Calculated properties

With r2SCAN, we obtain for Tb3Au3Ga8 (space group Immm, #71) an interband ε2 (0.5 eV) of 49, an interband ε2 (0.75 eV) of 46, an interband ε2 (1 eV) of 42, an interband ε2 (1.25 eV) of 41, an interband ε2 (1.5 eV) of 36 and an interband ε2 (2 eV) of 34.
With r2SCAN, we obtain for CoMn2Te4 (space group C2/m) an elastic constant (C46) of 2.4 GPa.
With r2SCAN, we obtain for Y5PtS4 (space group I4/mmm) a plasma frequency of 4.16 eV, a rms Fermi velocity of 5.38 ×10⁵ m/s, a resistivity times mean free path of 17.1 ×10⁻¹⁶ Ω m², a lowest plasma frequency of 3.29 eV, a highest plasma frequency of 4.53 eV and a resistivity times mean free path along best axis of 15.1 ×10⁻¹⁶ Ω m².
Calculations on C10H16O4 (space group P21, #4) with r²SCAN+rVV10 yield a mean Bader charge (C) of 0.30 e, a mean Bader charge (H) of 0.11 e and a mean Bader charge (O) of -1.20 e.
Calculations on Rh2PtSb (space group Immm, #71) with r2SCAN yield a formation energy of -0.20 eV per atom.
Calculations on CoRhSi (space group P4/nmm, #129) with r2SCAN yield a density of 8.55 g/cm³.
With r2SCAN, we obtain for Fe3Ni2Rh (space group Cmmm) a states at the Fermi level of 0.85 per eV per atom.
Calculations on CsCdAlF6 (space group Imma) with r2SCAN yield a computed least direct gap of 5.45 eV.
Calculations on La4GeSbTe2 (space group P2/m, #10) with r²SCAN+rVV10 yield a reflectance (450 nm) of 33 %, a reflectance (550 nm) of 33 %, a reflectance (633 nm) of 30 % and a reflectance (650 nm) of 30 %.
With r²SCAN+rVV10, we obtain for Cs2La2PaSe6 (space group C2/m, #12) a sizes of spin moments (with spin-orbit coupling, Pa) of 0.87 μB and a net spin moment (with spin-orbit coupling) of 0.93 μB per formula unit.
Calculations on CaLaAgGa (space group F-43m, #216) with r2SCAN yield an elastic constant (C11) of 66.9 GPa, an elastic constant (C12) of 42.6 GPa and an elastic constant (C44) of 32.1 GPa.
With r²SCAN+rVV10, we obtain for C16H10F6N2O2Pd (space group P-1, #2) a mean Bader basin volume (N) of 12.1 Å³, a mean Bader basin volume (H) of 6.2 Å³, a mean Bader basin volume (Pd) of 16.9 Å³, a mean Bader basin volume (C) of 9.2 Å³, a mean Bader basin volume (O) of 13.6 Å³ and a mean Bader basin volume (F) of 15.4 Å³.
With r²SCAN+rVV10, we obtain for Ge2I3Br (space group C2/m, #12) a field gradient Vzz (Br) of 4.31 ×10²¹ V/m², a field gradient's asymmetry (Br) of 0.67, a quadrupole coupling size (Br) of 32.1 MHz and a highest NQR line (Br) of 17.2 MHz.
With r²SCAN shifted to the HSE06 gap, we obtain for CdZnO2 (space group Cm) a refractive index at 589 nm (at 44° from c) of 2.31, a refractive index at 589 nm (along b) of 2.33 and a refractive index at 589 nm (at 43° from a) of 2.39.
Calculations on BaMnAsO6 (space group P312, #149) with r²SCAN+U yield a formation energy of -1.94 eV per atom.
With r2SCAN, we obtain for LaMnRhP2 (space group I-4m2, #119) a band centre from the Fermi level (filled shells, Rh 4d) of -3.39 eV, an electrons per atom (filled shells, P 3p) of 3.7 and a band centre from the Fermi level (filled shells, P 3p) of -4.20 eV.
With r²SCAN+U, we obtain for LiInMo3O8 (space group P3m1, #156) an electrons per atom (filled shells, O 2p) of 4.9 and a band centre from the valence band top (filled shells, O 2p) of -3.66 eV.
Calculations on Gd2RuPt (space group P4/mmm, #123) with r2SCAN yield a sizes of spin moments (with spin-orbit coupling, Gd) of 7.07 μB, a sizes of spin moments (with spin-orbit coupling, Ru) of 0.53 μB and a net spin moment (with spin-orbit coupling) of 13.97 μB per formula unit.
Calculations on GeO2 (space group I-4m2) with r2SCAN yield a mean Bader charge (Ge) of 2.55 e and a mean Bader charge (O) of -1.27 e.
With HSE06, we obtain for Zn3GaAlSe6 (space group R3, #146) a computed least direct gap of 2.58 eV and a computed band gap with spin-orbit coupling of 2.51 eV.
Calculations on Ca2Mn2N3 (space group C2/m) with r2SCAN yield a daylight through a 10 nm film of 41 %, a width of hyperbolic range of 0.40 eV and a mean interband ε2 from 800 to 2500 nm of 7.7.
With r2SCAN, we obtain for Pd5AuP2 (space group Immm, #71) a states at Fermi level with spin-orbit coupling of 0.40 per eV per atom.
Calculations on LaPdSi3 (space group I4mm) with r2SCAN yield a mean Bader basin volume (La) of 20.8 Å³, a mean Bader basin volume (Pd) of 20.5 Å³ and a mean Bader basin volume (Si) of 16.9 Å³.
With r2SCAN, we obtain for Hf6NiIr5 (space group Immm, #71) a reflectance (450 nm) of 39 %, a reflectance (550 nm) of 42 %, a reflectance (633 nm) of 47 % and a reflectance (650 nm) of 49 %.